First-principles data

Crystal, Case, Functional, Remark, Reacting H-O distance at the transition state [Å], Reacting C-O distance at the transition state [Å], Reacting C-H distance at the transition state [Å]
"methylated amorphous SiO2 (a model of SiOCH), with 2.8 Si-CH3 and 1.4 OH per nm²", "reaction [C4H10O3Si]H* + RuO4 → [C4H10O3Si]ORuO2(OH)* at a full inhibitor layer of butyltrihydroxysilane (bound by Si(nBu)(OH)3 → SiC4H11O3* + H*; 2.8 per nm²), 1.45 nm² cell", r²SCAN+rVV10, an unconfirmed saddle; one patch of a glass that a learned potential made; the slab may have a lower form, 1.16, 2.51, 1.43